* La6CS5 in C2/m: r2SCAN absorption cross section per particle volume (C<sub>abs</sub>/V) for a small sphere immersed in water, 400 to 700 nm 18 μm²/μm³, absorption cross section per particle volume (C<sub>abs</sub>/V) for a small sphere immersed in water, 700 to 1350 nm 28 μm²/μm³
* CaYSn<sub>2</sub> in #26: r2SCAN absorption cross section per particle volume (C<sub>abs</sub>/V) for a small sphere immersed in water, 400 to 700 nm 13 μm²/μm³, absorption cross section per particle volume (C<sub>abs</sub>/V) for a small sphere immersed in water, 700 to 1350 nm 7.5 μm²/μm³
* Mg<sub>4</sub>Ag in #166: r2SCAN absorption cross section per particle volume (C<sub>abs</sub>/V) for a small sphere immersed in water, 400 to 700 nm 6.1 μm²/μm³, absorption cross section per particle volume (C<sub>abs</sub>/V) for a small sphere immersed in water, 700 to 1350 nm 0.99 μm²/μm³
* Sr<sub>2</sub>Zn<sub>15</sub>Ga<sub>2</sub> in #166: r2SCAN absorption cross section per particle volume (C<sub>abs</sub>/V) for a small sphere immersed in water, 400 to 700 nm 7.9 μm²/μm³, absorption cross section per particle volume (C<sub>abs</sub>/V) for a small sphere immersed in water, 700 to 1350 nm 2.9 μm²/μm³
* Mg<sub>4</sub>Rh<sub>7</sub>Sb<sub>6</sub> in #229: r2SCAN absorption cross section per particle volume (C<sub>abs</sub>/V) for a small sphere immersed in water, 400 to 700 nm 15 μm²/μm³, absorption cross section per particle volume (C<sub>abs</sub>/V) for a small sphere immersed in water, 700 to 1350 nm 4.2 μm²/μm³
* Ni<sub>12</sub>B<sub>5</sub>As in #71: r2SCAN absorption cross section per particle volume (C<sub>abs</sub>/V) for a small sphere immersed in water, 400 to 700 nm 20 μm²/μm³, absorption cross section per particle volume (C<sub>abs</sub>/V) for a small sphere immersed in water, 700 to 1350 nm 4.8 μm²/μm³
* Ni<sub>2</sub>AuGa<sub>2</sub> in #127: r2SCAN absorption cross section per particle volume (C<sub>abs</sub>/V) for a small sphere immersed in water, 400 to 700 nm 14 μm²/μm³, absorption cross section per particle volume (C<sub>abs</sub>/V) for a small sphere immersed in water, 700 to 1350 nm 7.3 μm²/μm³
* Mg<sub>5</sub>PdSn in #123: r2SCAN absorption cross section per particle volume (C<sub>abs</sub>/V) for a small sphere immersed in water, 400 to 700 nm 14 μm²/μm³, absorption cross section per particle volume (C<sub>abs</sub>/V) for a small sphere immersed in water, 700 to 1350 nm 6.8 μm²/μm³
* Y2ZrAl in Imm2: r2SCAN absorption cross section per particle volume (C<sub>abs</sub>/V) for a small sphere immersed in water, 400 to 700 nm 15 μm²/μm³, absorption cross section per particle volume (C<sub>abs</sub>/V) for a small sphere immersed in water, 700 to 1350 nm 5.5 μm²/μm³
* La<sub>4</sub>AsTeSe<sub>2</sub> in #10: r2SCAN+rVV10 absorption cross section per particle volume (C<sub>abs</sub>/V) for a small sphere immersed in water, 400 to 700 nm 13 μm²/μm³, absorption cross section per particle volume (C<sub>abs</sub>/V) for a small sphere immersed in water, 700 to 1350 nm 26 μm²/μm³
* Au<sub>2</sub>ZnSb in #166: r2SCAN absorption cross section per particle volume (C<sub>abs</sub>/V) for a small sphere immersed in water, 400 to 700 nm 11 μm²/μm³, absorption cross section per particle volume (C<sub>abs</sub>/V) for a small sphere immersed in water, 700 to 1350 nm 2.1 μm²/μm³
* Sr5Ge3 in I4/mcm: r2SCAN absorption cross section per particle volume (C<sub>abs</sub>/V) for a small sphere immersed in water, 400 to 700 nm 13 μm²/μm³, absorption cross section per particle volume (C<sub>abs</sub>/V) for a small sphere immersed in water, 700 to 1350 nm 3.8 μm²/μm³